DFT results

Calculations on Cu3InSb [P-6m2] with HSE06 yield a theoretical energy gap of 0.0 eV.
In experiments on unstrained PtCu3 (disordered fcc (A1), Fm-3m), the band gap is 0 eV (metallic, no gap). Calculations on PtCu$_{3}$ [Cmmm, orthorhombic] (fixed PtPd$_{3}$ cell) with HISS yield a theoretical energy gap of 0.0 eV.
When BeO (P63mc) is measured, the band gap is 10.6 eV. With evGW0@PBEsol, we obtain for BeO (beryllium oxide) [I4/m, tetragonal] a theoretical energy gap of 9.5 eV.
Calculations on In4GaAs4Sb [R3m] with PBEsol yield an E$_{f}$ of -0.2 eV/atom.
Calculations on InSn [P4/mmm, tetragonal] with r²SCAN (remark: without LO-TO splitting) yield a highest phonon wavenumber at q = 0 (without LO–TO splitting) of 81 cm^-1.
With LDA, we obtain for CSi$_{11}$ [P3m1, trigonal] an electronic density of states near the Fermi level (within about 0.4 eV) of 0.074 states/eV per atom.
Calculations on Mg$_{4}$PtCu [I422, tetragonal] with HSE06 yield a volume per atom of 18 A^3/atom.
With PBEsol, we obtain for chalcopyrite copper gallium diselenide ([100] axis strained uniaxially by -0.8%) a wavenumber of the lowest-lying optical phonon at the Brillouin zone centre (negative if imaginary) of 63.09 cm^-1.
With r²SCAN, we obtain for IrRuCu2Al4 [P3m1] a volume per atom of 14 A^3/atom.
Calculations on Ti4MgCd [Cmmm] with MS-B86bl (remark: doubtful: the average over energy may be far from the value at the Fermi level itself, and can even change the other way) yield an electronic density of states near the Fermi level (within about 0.4 eV) of 0.718 states/eV per atom.
With HSE06, we obtain for Sc$_{2}$AlN$_{3}$ [P2/m, monoclinic] a theoretical energy gap of 1.4 eV.
With HISS, we obtain for CaNiSn2Ge [I4mm] a volume per atom of 21 A^3/atom.
With HSE06, we obtain for HfCuGeSi [P4/nmm] a volume per atom of 16 A^3/atom.
With rVV10, we obtain for WVS2Se2 [P3m1, trigonal] an electronic density of states near the Fermi level (within about 0.2 eV) of 0.271 states/eV per atom, an electron spin polarization in an energy window around E$_{F}$ of -56.87 %, a Voigt–Reuss–Hill shear modulus of 30.47 GPa, a VRH Young's modulus of 76.44 GPa, an elastic modulus C$_{11}$ of 174.3 GPa and an elastic modulus C$_{12}$ of 46.38 GPa.
Calculations on Se$_{2}$S [C2, monoclinic] with MACE-MPA-0+D3(BJ) (machine-learned potential) yield a volume per atom of 28 A^3/atom.
With M05, we obtain for Na$_{2}$TiTeO$_{6}$ [R3, rhombohedral] (-2.4% biaxial strain in (0001), no Poisson relaxation) a theoretical lowest direct band-gap energy E$_{dir}$ of 5.752 eV.